| compound | method | remark | result |
|---|---|---|---|
| In0.125Al0.875N–Al0.9375Ga0.0625N heterointerface (substrate: AlN(0001)) | HSE06 with spin–orbit coupling | this method failed a lab check: barrier for holes | hole barrier from the first layer into the second 0.282 eV |
| MgWO4 (010) covered by PtSi (101) | r2SCAN+rVV10 | this method failed a lab check: work of separation | work of separation 0.67 J/m² |
| 4H-SiC (0001) contacted by TiB2 | r2SCAN with HSE06 band edges | this method failed its lab check | electron barrier 0.88 eV; hole barrier 2.26 eV |
| SiB3 (010)/TiS2 (0001) stack | r2SCAN+rVV10 with HSE06 band edges | - | valence offset (film less substrate) -0.65 eV; conduction offset (film less substrate) 0.92 eV |
| ML WSe2 covered by a-HfMgO3 | dielectric-dependent PBE0 | a learned potential made the glass; this method failed its lab check | calculated insulator gap 6.166 eV |
| TaNi2Ga on AlN(000-1) | r2SCAN | - | interface energy 2.23 J/m² |
| AlInP2 (001) [zincblende (100)]/HfSe3 (001) stack | r2SCAN+rVV10 with HSE06 band edges | - | valence offset (film less substrate) 0.13 eV; conduction offset (film less substrate) 1.49 eV |
| Sb2Se3 (100) covered by MnGa (001) | r2SCAN+rVV10 | - | shortest distance across 2.42 Å |
| BeTe (001) contacted by HfC | r2SCAN with HSE06 band edges | this method failed a lab check: a barrier's change between two contacts on one III–V crystal; this method failed a lab check: a barrier's change between two nitrides or other such compounds on Si or Ge | electron barrier 0.82 eV; hole barrier 1.59 eV |
| film of PtSe2 (0001) on hexagonal Si3N4 (0001) | r2SCAN+rVV10 with HSE06 band edges | this method failed a lab check: a barrier's change between two metals on one substrate | electron barrier 5.05 eV; hole barrier 0.74 eV |
| β-In0.25Ga1.75O3–β-Al1.5In0.5O3 heterointerface (substrate: β-Ga2O3(−201)) | a dielectric-dependent hybrid with spin–orbit coupling | this method failed a lab check: barrier for holes | hole barrier from the first layer into the second 0.200 eV |
| CoAl on AlP(001) | r2SCAN with HSE06 band edges | this method failed a lab check: a barrier's change between two contacts on one III–V crystal; this method failed a lab check: a barrier's change between two nitrides or other such compounds on Si or Ge | electron barrier 0.73 eV; hole barrier 1.53 eV |
| MoSe2 (0001)/CuInO2 (11-20) stack | r2SCAN+rVV10 with HSE06 band edges | - | valence offset (film less substrate) -0.13 eV; conduction offset (film less substrate) -0.42 eV |
| GaSb (001) contacted by TaRu | r2SCAN with HSE06 band edges | this method failed its lab check | electron barrier 0.25 eV; hole barrier 0.28 eV |
| Pt (111)/Ca-terminated CaSnO3 (010) interface | r2SCAN+rVV10 | - | spacing 2.39 Å |
| P42/nmc HfO2(101) on Pmn21 Cu3AsS4(010) | r2SCAN+rVV10 | - | work of separation 0.82 J/m²; shortest distance across 2.00 Å; interface dipole -0.26 eV |
| ZnO (10-10) contacted by CuSe2 | r2SCAN with HSE06 band edges | this method failed its lab check | electron barrier 0.65 eV; hole barrier 1.85 eV |
| monolayer WSSe (Se side down) on HfN(100) | r2SCAN+rVV10 with HSE06 band edges | this method failed a lab check: a barrier's change between two contacts, against spectra | electron barrier 0.349 eV; hole barrier 1.581 eV |
| AlGaSb2 (110) contacted by Mo | r2SCAN | - | interface energy 0.83 J/m² |
| Si (111) contacted by CoGa | r2SCAN with HSE06 band edges | this method failed its lab check | electron barrier 0.48 eV; hole barrier 0.64 eV |
| P63/mmc Lu(10-11) on Fm-3m ZrC(100) | r2SCAN+rVV10 | - | work of separation 2.91 J/m²; shortest distance across 2.35 Å; contact potential -0.75 eV |
| monolayer WSi2N4 on RuAl(110) | r2SCAN+rVV10 with HSE06 band edges | this method failed a lab check: a barrier's change between two contacts, against spectra | electron barrier 1.243 eV; hole barrier 1.451 eV |
| ScSi on Si(001), with segregated Ga | r2SCAN | - | interface energy 0.97 J/m² |
| Pmmn Cu3Al(100) on P63mc BeO(10-10) | r2SCAN+rVV10 | - | shortest distance across 1.91 Å; interface dipole 1.12 eV |
| BAs (111)A/BeS (111)B stack, coincidence cell 2 | r2SCAN+rVV10 with HSE06 band edges | not checked against measurements | valence offset (film less substrate) 2.97 eV; conduction offset (film less substrate) 0.64 eV |
| film of Ir (111) on Ag2BaGeS4 (110) | r2SCAN+rVV10 with HSE06 band edges | this method failed a lab check: a barrier's change between two metals on one substrate | electron barrier 0.94 eV; hole barrier 0.68 eV |
| TiAl (101) covered by Cr3C (010) | r2SCAN+rVV10 | - | work of separation 4.99 J/m²; shortest distance across 2.42 Å; contact potential -0.04 eV |
| vertical HfSe2/Mo0.5W0.5Te2 heterostructure of monolayers | r2SCAN+rVV10 with HSE06 band edges | - | electron barrier from the lower sheet into the upper -1.030 eV |
| Bi4Si3O12 (110)/InGaP2 (112) [zincblende (110)] stack | r2SCAN+rVV10 with HSE06 band edges | - | valence offset (film less substrate) -2.13 eV |
| Cr(110) on Ga2O3(010) (β-gallia structure) | r2SCAN+rVV10 | the interface didn't stay intact | spacing 1.22 Å |
| AgAlS2 (110) covered by CaSnF6 (01-12) | r2SCAN+rVV10 | - | work of separation 0.63 J/m²; shortest distance across 1.73 Å; interface dipole -0.44 eV |
| In0.3125Al0.6875As0.5P0.5–GaAs heterointerface (substrate: GaAs(110)) | HSE06 with spin–orbit coupling | - | electron barrier from the first layer into the second -0.097 eV; hole barrier from the first layer into the second -0.511 eV; calculated first layer's gap 1.912 eV; calculated second layer's gap 1.304 eV |